{"compound": "AlB2-type HfB2", "space_group": "P6/mmm", "method": "DFT-PBEsol", "remark": "without LO-TO splitting", "ω_max(Γ) [cm^-1]": 823}
{"compound": "Li7Cu", "space_group": "Fm-3m", "method": "SevenNet-0 (machine-learned potential)", "remark": "without LO-TO splitting", "ω_max(Γ) [cm^-1]": 311}
{"compound": "Hg2Zn5S7", "space_group": "I-4m2", "method": "DFT-PBEsol", "second-order elastic constant C13 [GPa]": 62.58, "second-order elastic constant C33 [GPa]": 98.67, "second-order elastic constant C44 [GPa]": 36.67, "Poisson's ratio (Hill)": 0.334, "longitudinal sound speed in the polycrystalline material [km/s]": 4.487, "transverse acoustic velocity vT in polycrystalline form [km/s]": 2.239}
{"compound": "Hf2TiV2Se10", "space_group": "P-3m1", "method": "rVV10", "formation energy per atom [eV atom⁻¹]": -0.9}
{"compound": "MgSb4O8", "space_group": "P-1", "method": "DFT (LDA)", "remark": "doubtful", "average electron effective mass [m_e]": 1.11}
{"compound": "InPd6Te", "space_group": "P4/mmm", "system": "+2% strain applied along the [110] axis", "method": "DFT (r2SCAN)", "a [Å]": 4.051, "cell length c [Å]": 7.990, "ρ_calc [g/cm^3]": 11.16, "average nearest-neighbour interatomic distance [Å]": 2.831, "shortest Pd–neighbor distance in the first coordination shell [Å]": 2.830, "distance from Pd to its farthest first-shell neighbor [Å]": 2.898}
{"compound": "Bi2Se3", "space_group": "P21/m", "measured": "Bi2Se3 (R-3m): hole mass = 0.25 m_e (1e+19 carriers per cm³, density-of-states, p-type, approximate)", "method": "DFT-PBEsol", "hole conductivity effective mass (directional harmonic mean) [m_e]": 0.605, "median energy of optical excitations [eV]": 2.632}
{"compound": "VMnFeZn", "space_group": "F-43m", "method": "DFT-PBEsol", "remark": "doubtful; without LO-TO splitting", "ω_max(Γ) [cm^-1]": 283}